Simulation summary

reaction of adsorbed cyclo[C(CH3)CCCHCH(O)] with adsorbed O to adsorbed cyclo[C(CH2)CCCHCH(O)] and OH on Ir(100) | harmonic transition-state theory on r2SCAN+rVV10//rev-vdW-DF2 (remark: the same calculation in rev-vdW-DF2 missed its lab check on barriers) | log10 of the forward rate constant in s⁻¹ at 200 °C, per site at unit coverages: 2.7 | log10 of the forward rate constant in s⁻¹ at 300 °C, per site at unit coverages: 4.4 | log10 of the forward rate constant in s⁻¹ at 400 °C, per site at unit coverages: 5.7 | log₁₀(k_−1/s⁻¹), reverse step, per site with θ = 1 for each reacting adsorbate, T = 300 °C: 3.3